DFT results

TiAc2P2N6 in R-3m was studied in r²SCAN, where its field gradient Vzz (Ac) equals 33.8 ×10²¹ V/m², its field gradient's asymmetry (Ac) equals 0.00, its field gradient Vzz (Ti) equals 0.91 ×10²¹ V/m², its field gradient's asymmetry (Ti) equals 0.00, its quadrupole coupling size (Ti) equals 5.43 MHz and its highest NQR line (Ti) equals 1.16 MHz.
LaBa3O4 in C2/m was studied in r²SCAN, where its field gradient Vzz (La) equals 9.56 ×10²¹ V/m², its field gradient's asymmetry (La) equals 0.41, its quadrupole coupling size (La) equals 47.6 MHz and its highest NQR line (La) equals 10.0 MHz.